First-principles data

## ordered Hf<sub>1.5</sub>Ti<sub>0.5</sub>Pd in P4mm, #99
PBEsol results
remark: without LO-TO splitting
highest Γ-point phonon frequency: 255 cm^-1

## Sr-Pt-Ga compound Sr<sub>4</sub>Pt<sub>3</sub>Ga in Pmm2, #25, neutral Ga-on-Pt antisite defect (next to 2 Ga), 32-atom cell, chemical potentials of the pure elements
PET-OMat-S (machine-learned potential) results
ΔE<sub>f</sub>: 1.2 eV

## YSc2Al3N6 in P-3m1, P substituting for N (next to 6 Al), 1 in 24
TM results
calculated highest occupied to lowest unoccupied eigenvalue gap: 0.028 eV

## Cd2HgZn3S6 in P3m1, Cu substituting for Zn (site 1 of 3), 1 in 12
r²SCAN results
length of lattice vector a: 3.956 Å
lattice parameter c: 19.78 Å
average distance from the dopant site to its 4 nearest neighbors: 2.341 Å
change in cell volume per atom: -0.446 %